{"compound": "clean m-HfO2(-111)", "system": "O atom (bonded to H and O; donating an H bond to O) of intact adsorbed H2O2, coverage 0.76 per nm²", "method": "r2SCAN ΔSCF on r2SCAN+rVV10 geometries", "remark": "its lab check passed, but had no case like this; at best metastable, as a reacted form is lower; less sure, as electrons probably drifted into a level that the hole pulls down", "BE(O 1s) relative to E_vac of the surface prior to adsorption (single-line experimental calibration) [eV]": 538.14, "binding energy offset of the oxygen 1s photoemission peak from the substrate's own peak [eV]": 2.66, "O 1s final-state shift vs. the substrate line [eV]": 1.18}
{"compound": "surface-hydroxylated (0001) α-Al2O3 (areal density of bridging OH = 15.3 nm⁻²)", "system": "surface O atom (bonded to H and 2 Al, and to Al of the adsorbate; level with the adsorbate-free surface's top heavy atom; one of 2 alike) beside the adsorbed product of the step O-H* + AlMe2(OiPr) → O-AlMe(OiPr)* + CH4, coverage 0.73 per nm²", "method": "r2SCAN ΔSCF on r2SCAN+rVV10 geometries", "remark": "its lab check passed, but had no case like this; the product may have lower forms", "BE(O 1s) relative to E_vac of the surface prior to adsorption (single-line experimental calibration) [eV]": 536.38, "binding energy offset of the oxygen 1s photoemission peak from the substrate's own peak [eV]": 2.14, "initial-state part of BE(O 1s) − BE(substrate O 1s) [eV]": 1.49, "O 1s final-state shift vs. the substrate line [eV]": 0.65}
{"compound": "hydroxylated anatase TiO2(001) at a terminal OH coverage of 4.7 nm⁻²", "system": "surface O atom (bonded to H and Ti, and to Ti of the adsorbate; donating an H bond to O; 0.2 Å below the adsorbate-free surface's top heavy atom) beside the adsorbed product of the step O-H* + TiF4 → O-TiF3* + HF, coverage 0.78 per nm²", "method": "PBEsol ΔSCF on r2SCAN+rVV10 geometries", "remark": "its lab check passed, but had no case like this; the real surface's full reconstruction is left out; the product may have lower forms", "BE(O 1s) relative to E_vac of the surface prior to adsorption (single-line experimental calibration) [eV]": 536.82, "binding energy offset of the oxygen 1s photoemission peak from the substrate's own peak [eV]": 1.13}
{"compound": "clean m-ZrO2(-111)", "system": "O atom (bonded to H and O; donating an H bond to O) of intact adsorbed H2O2, coverage 0.75 per nm²", "method": "PBEsol ΔSCF on r2SCAN+rVV10 geometries", "remark": "its lab check passed, but had no case like this; at best metastable, as a reacted form is lower; less sure, as electrons probably drifted into a level that the hole pulls down", "BE(O 1s) relative to E_vac of the surface prior to adsorption (single-line experimental calibration) [eV]": 538.10, "binding energy offset of the oxygen 1s photoemission peak from the substrate's own peak [eV]": 2.76}
{"compound": "α-cristobalite SiO2 (101) with silanol number αOH = 4.9 nm⁻² (single silanols)", "system": "surface O atom (bonded to H and Si, and to Zr of the adsorbate; 0.1 Å above the adsorbate-free surface's top heavy atom) beside the adsorbed product of the step O-Zr(NMe2)3* + O → O-Zr(NMe2)2(NMeCH2)* + OH (earlier: Zr(NMe2)4 binds at O-H and loses NMe2 as HNMe2), coverage 0.61 per nm²", "method": "PBEsol ΔSCF on r2SCAN+rVV10 geometries", "remark": "its lab check passed, but had no case like this; the product may have lower forms", "BE(O 1s) relative to E_vac of the surface prior to adsorption (single-line experimental calibration) [eV]": 538.81, "binding energy offset of the oxygen 1s photoemission peak from the substrate's own peak [eV]": 0.87}